Within PBEsol, N substituting for B (next to 5 B and 1 C) in B13C2 in R-3m (1 in 52) is found to have an energy of substitution of 0.07 eV. P_{S} in cesium palladium sulfide (Cs₂PdS₂) in Immm (substituted fraction x = 1/14) was studied in HSE06, where its cell parameter a equals 3.722 Å, its length of lattice vector b equals 7.583 Å, its unit-cell parameter c equals 10.47 Å, its average nearest-neighbor distance at the 2-coordinate dopant site equals 2.310 Å and its ΔV/V (per-atom volumes) equals 0.577 %. TlLaSSe in R3m was studied in r²SCAN+SOC, where its calculated Eg^dir equals 2.653 eV. Neutral Mn_{Pt} (site 1 of 4) in La-Mn-Pt compound La₂MnPt₉ in P4/mmm (24-atom supercell) was studied in PBEsol, where its density of electronic states g(E) within roughly 0.4 eV on either side of the Fermi level equals 0.618 states/eV per atom, its degree of spin polarisation around EF equals 20.79 %, its net spin magnetisation per cell equals 13.11 Bohr magnetons and its maximum spin magnetic moment on a single atom equals 3.811 Bohr magnetons. Neutral V_{Cd} (site 3 of 3) in Cd₃B₂O₆ in P1̄ (44 atoms per supercell, pure elements as reference) was studied in AM05 (remark: doubtful: it includes the strain energy of another functional's geometry), where its formation energy E_f equals 4.92 eV. indium copper oxide (InCu₃O₂) in Cmce was studied in HSE06 (remark: doubtful: it includes the strain energy of another functional's geometry), where its ΔEf equals -0.47 eV per atom. Within r2SCAN, a neutral Ga-on-As antisite in Ga4NP2As in P-4m2 (32-atom cell) is found to have an average outward displacement of the defect's nearest neighbors of 0.026 Å and a maximum displacement of a host atom from its unrelaxed position of 0.091 Å. the Hg₂K₂AsSb (112̄0) surface in P3m1 (7.0 Å thick) was studied in PBEsol, where its electron affinity equals 3.68 eV. A 2D sheet of Sc₂SbAsSTe₅ was studied in PBEsol (remark: doubtful), where its ionisation energy equals 4.89 eV. Within r2SCAN, neutral V_{Hf} (14-fold site) in Hf-Zn compound Hf₅Zn₃ in P4/mmm (32-atom supercell) (remark: doubtful: the result may have an error that comes from the set-up or the analysis) is found to have an average outward displacement of the defect's nearest neighbors of -0.156 Å. ordered CoAl₀.₇₅Ga₁.₂₅ in P4̄3m was studied in PET-OMat-S (machine-learned potential), where its mean atomic volume equals 15.1 Å3/atom. A (100) film of Sr2Pd2Ga (about 10 Å thick (on the ordered crystal's own axes)) was studied in HSE06, where its workfunction equals 2.72 eV. Within PBEsol, the ordered In₀.₅Ga₀.₅Sb (110) surface in I4̄2d (11.2 Å thick) is found to have an ionisation energy of 4.52 eV. Within HLE16, a thin film exposing the (100) face of rubidium nickel antimonide (Rb₂NiSb₂) (approximately 7 Å thick, indexed in the ordered unit cell, with As on the outermost Sb sites) is found to have an ionisation energy of 2.36 eV. The (110) surface of Sr2Zr3O8 in C2/m (11.2 Å film) was studied in r2SCAN, where its electron affinity equals 1.49 eV. Within PET-OMat-S (machine-learned potential), Si_{Bi} in Bi₂La₇SbN₂ in I4/mmm (substituted fraction x = 1/4) is found to have an energy of substitution of 1.05 eV.